Crystal; Symmetry; Case; Theory; Result
trigonal Ga2Al2SrBaO8; P-3; (0001) plane strained biaxially by +1%; r2SCAN+SOC; "energy relative to the unstrained cell 2.028 meV/atom; mean in-plane stress, positive in tension 2.295 GPa"
ZnSiN2; I-42d; +1.2% biaxial strain in the (001) plane; PET-OMAD-S (machine-learned potential); "energy relative to the unstrained cell 2.407 meV/atom; mean in-plane stress, positive in tension 3.137 GPa"
β-bismuth tetratitanate; -; biaxially strained by +2% in the (001) plane, cell otherwise fixed; PET-OMat-S (machine-learned potential); "energy relative to the unstrained cell 10.00 meV/atom; mean in-plane stress, positive in tension 6.007 GPa"
3R-WS2; R3m; +4.5% shear strain between [1-100] and [11-20]; PET-OMAD-S+D3(BJ) (machine-learned potential); "energy relative to the unstrained cell 10.54 meV/atom; shear stress 4.617 GPa"
trigonal ZnLiRbF6; P312; uniaxially strained by +1.5% along [0001]; r²SCAN; "energy relative to the unstrained cell 0.344 meV/atom; uniaxial stress, positive in tension 0.485 GPa"
triclinic magnesium pyrovanadate; P-1; (010) plane strained biaxially by -1%; PBEsol; "energy relative to the unstrained cell 1.273 meV/atom; mean in-plane stress, positive in tension -1.702 GPa"
hexagonal Al5C3N; P63mc; uniaxially strained by -1% along [11-20]; PBEsol; "energy relative to the unstrained cell 1.030 meV/atom; uniaxial stress, positive in tension -2.932 GPa"
Al2BP3; I-4m2; +4.5% shear strain between [110] and [001]; PBEsol; "energy relative to the unstrained cell 7.446 meV/atom; shear stress 3.081 GPa"
monoclinic Cu4Cs4Te3Se; Cm; uniaxially strained by -4.5% along [100]; PBEsol+D3; "energy relative to the unstrained cell 4.832 meV/atom; uniaxial stress, positive in tension -0.865 GPa"
cubic TiPbF6; Fm-3m; uniaxially strained by -3% along [001]; r²SCAN; "energy relative to the unstrained cell 8.946 meV/atom; uniaxial stress, positive in tension -5.080 GPa"
rhombohedral Al3Ga2P3As2; R3m; (0001) plane strained biaxially by +1%; PBEsol; "energy relative to the unstrained cell 2.314 meV/atom; mean in-plane stress, positive in tension 1.717 GPa"
rhombohedral Zn3Cd4S5Te2; R3m; (0001) plane strained biaxially by +0.5%; r2SCAN+rVV10; "energy relative to the unstrained cell 0.358 meV/atom; mean in-plane stress, positive in tension 0.467 GPa"
tetragonal Na2GeMoN4; I-4; uniaxially strained by -0.8% along [001]; PBEsol; "energy relative to the unstrained cell 0.146 meV/atom; uniaxial stress, positive in tension -0.410 GPa"
monoclinic BiLaO2Se; P21/m; uniaxially strained by +1.5% along [001]; r²SCAN; "energy relative to the unstrained cell 1.651 meV/atom; uniaxial stress, positive in tension 1.656 GPa"
orthorhombic ordered Mg0.25Zn0.75O; Cmmm; uniaxial ε_[100] = -2.4%, ε⊥ = 0; PBEsol; "energy relative to the unstrained cell 5.629 meV/atom; uniaxial stress, positive in tension -7.556 GPa"
monoclinic Sn2BaO3; C2/c; [001]–[010] shear strain: +1.5%; r²SCAN; "energy relative to the unstrained cell 0.282 meV/atom; shear stress 0.291 GPa"